DFT results

## amorphous In-Ga-Zn oxide (In:Ga:Zn = 2:1:2), In atom (with a share of the trapped electrons; neighbours O at 2.09, 2.15, 2.26 and 2.35 Å; nearest metal In at 2.81 Å; 2.55 Å from the defect) at interstitial H (charge -1; as a hydroxyl; nearest metals Zn at 2.3 Å, Zn at 2.4 Å, In at 2.5 Å, In at 2.7 Å and In at 3.3 Å)
HSE06 on r²SCAN geometries results
remark: such values missed their lab check, which had only other elements; a learned potential made the glass; metals trap two of the electrons, and in HSE06 such forms are almost never as stable as charge +1; includes a lasting rearrangement of the glass; the sign means little, as η is near 1
quadrupole coupling C_Q of ¹¹⁵In: 229 MHz
field-gradient asymmetry η: 0.88

## freestanding anatase (I41/amd) TiO2 (100) slab with 8 cation layers, bare surfaces
LDA on r²SCAN+rVV10 geometries results
remark: not checked against measurements; these methods wrongly put other TiO2 phases below rutile
energy relative to the bulk rutile (P42/mnm) phase: 218.6 meV per cation
energy of the crystal that it was cut from relative to the bulk rutile (P42/mnm) phase: -35.8 meV per cation

## reaction Ru(C2H5)Cp(CO)2* → Ru(cyclo[CCHCHCHCH])(C2H5)(CO)2* + H* on Ru(0001) precovered with 10.1 O per nm², periodic surface cell of 1.59 square nanometres
optB88-vdW//rev-vdW-DF2 results
remark: the same calculation in rev-vdW-DF2 missed its lab check on clean surfaces' barriers; any barrier to entering the layer is left out
energy of the transition state relative to the gas-phase reactant: -0.09 eV

## H-covered Si(001)-2×1, with its top layer of Ge, reaction H* + H* → H2(g) (recombinative desorption) at neighbouring atoms of two dimers in one row (Ge-H and Ge-H), 2.36 nm² simulation cell
rev-vdW-DF2//r²SCAN+rVV10 results
remark: not checked against measurements
reaction energy (to the separated products): 1.53 eV

## Hf vacancy in freestanding monolayer 1T-HfSe2
dielectric-dependent range-separated hybrid r²SCAN results
remark: such values missed their lab check
transition level above valence band (0/-2): 1.27 eV
transition level below conduction band (0/-2): 0.79 eV
transition level relative to the vacuum level (0/-2): -5.22 eV

## gallium nitride, Pb_{Ga} defect, charge state +1
r2SCAN results
distance from Pb to N (the 3 nearest N): 2.13 Å
stretching force constant between Pb and N (the 3 nearest N): 11.1 eV/Å²
distance from Pb to N (the 4th nearest N): 2.14 Å
stretching force constant between Pb and N (the 4th nearest N): 10.4 eV/Å²

## gaseous Si(NH2)(OMe)3⁺, doublet, cation of: aminotrimethoxysilane
ωB97X-D3(BJ) results
Hirshfeld charge on the Si atom: 0.62 e
Hirshfeld charge on the amido ligand: 0.44 e
least positive Hirshfeld charge on one methoxo ligand: -0.03 e
most positive Hirshfeld charge on one methoxo ligand: -0.01 e
Hirshfeld spin population on the Si atom: 0.03
Hirshfeld spin population on the amido ligand: 0.85

## SiH3Cl/Si(100)-(2×1)-Cl (one Cl bonded to each dimer atom), adsorbed as the whole molecule, 0.85 per square nanometre
rev-vdW-DF2//r²SCAN+rVV10 results
remark: not checked against measurements
adsorption energy (negative if bound): -0.19 eV

## SiH2Br2 on hydroxylated α-cristobalite SiO2(101) with 4.9 Q3 silanols per nm², adsorbed as the whole molecule, 0.61 per square nanometre
r²SCAN+rVV10 results
deformation energy of the surface: 0.06 eV
deformation energy of the adsorbate: 0.01 eV
interaction energy of the deformed adsorbate and surface: -0.53 eV
nonlocal dispersion term of the adsorption energy: -0.26 eV
zero-point energy change on adsorption: 0.01 eV
highest harmonic wavenumber of the adsorbate: 2293 cm-1

## gas-phase DEA channel HfF3(NH2) + e⁻ → HfF3⁻ + NH2
r²SCAN-D4//ωB97X-D3(BJ) results
remark: not checked against measurements
thermochemical threshold energy at 0 K: 3.44 eV

## YPtGe (Pnma), r2SCAN structure, axes b < a < c
r²SCAN + SOC + Boltzmann transport with a constant relaxation time results
remark: the same calculation in r2SCAN missed its lab check on Hall coefficients for a constant mean free path; a component's sign depends on the scattering that is assumed; so anisotropic that a polycrystal's value can lie far from the mean
ordinary weak-field Hall coefficient at 295 K (negative if electron-like) (field along a): 7.86 ×10⁻¹⁰ m³/C
ordinary weak-field Hall coefficient at 295 K (negative if electron-like) (field along b): 1.02 ×10⁻¹⁰ m³/C
ordinary weak-field Hall coefficient at 295 K (negative if electron-like) (field along c): 4.01 ×10⁻¹⁰ m³/C
ordinary weak-field Hall coefficient at 295 K (negative if electron-like) (averaged over directions): 4.30 ×10⁻¹⁰ m³/C

## gas-phase dissociation tBuNHNH2 → CH3C(CH2)(CH3)NHNH2 + H, parent molecule: tert-butylhydrazine
ωB97M-V//ωB97X-D3(BJ) results
remark: not checked against measurements
bond dissociation energy at 0 K: 4.32 eV